Computed values

formula, symmetry, method, heat of formation [eV/atom]
Ta2WMo, P4/mmm, LAK, -0.1
BaPbSe2, "P4/mmm, tetragonal", PBEsol, -1.3